First-principles data

r2SCAN+rVV10 predicts that GaO in P63/mmc has a V/N of 12.7 A^3/atom. r2SCAN with independent particles and HSE06's gap, at long wavelengths predicts that AlWO4 in C2/m (gap: HSE06, wavelength: 589, thickness: 500) has an independent-particle refractive index in the long-wavelength limit of 2.32 and a Δn(ω→0) in the IPA of 0.438. r2SCAN+rVV10 gives Tl4BaV2O8 in R-3m a calculated density of 7.26 g/cm³, an E_compound − E_competing phases of -4 meV/atom and a cohesive energy Ec of 5.09 eV/atom. r2SCAN+rVV10 gives Fr2Pb2O3 in I2_13 an E_f of -1.38 eV/atom.